Simulation summary

crystal	symmetry	functional	remark	mean Fermi velocity [10⁵ m/s]
β-Pd$_{3}$Mg	Pm$\bar{3}$m	revPBE	doubtful	3.460